When HgCdTe2 [#115] is calculated with r²SCAN + SOC (remark: The undoped crystal's own electrons and holes change the coefficient by 10 μV/K or more up to 10¹⁸ per cm³ at 300 K, up to 10¹⁹ at 600 K and up to 10¹⁹ at 900 K, and the second set's often at heavier doping and lower temperature too. Those values, of which some even have their sign reversed, hang on the gap, and on giving electrons and holes the same relaxation time. r2SCAN usually makes a gap too narrow. HSE06 gives these bands a gap of 0.45 eV), the undoped Seebeck coefficient with scattering by density of states (300 K) is -105 μV/K, the undoped Seebeck coefficient with scattering by density of states (600 K) is -50 μV/K and the undoped Seebeck coefficient with scattering by density of states (900 K) is -39 μV/K. We ran r²SCAN on beta′-MoO3 [P21/c] (at 300 K) and found that its cubic forces at classical thermal displacements percent of harmonic is 13, its four phonon percent of heat carrying phonons scattering is 11 and its tunnelling percent of conductivity is 17. When ZnTa2O6 [Pbcn] is calculated with r²SCAN, the computed band gap is 3.53 eV. Measurements on ZnTa2O6 (Pbcn) find a band gap of 4.36 eV. We ran PBEsol+U on FePdTeO6 [P42nm] and found that its elastic constant (C11) is 198 GPa, its elastic constant (C12) is 148 GPa, its elastic constant (C13) is 166 GPa, its elastic constant (C33) is 350 GPa, its elastic constant (C44) is 77.0 GPa and its elastic constant (C66) is 123 GPa.